At the PET-OMAD-S (machine-learned potential) level, Ca1 Pd4 Zn2 [I4/mmm, No. 139] shows a heat of formation of -0.51 eV per atom.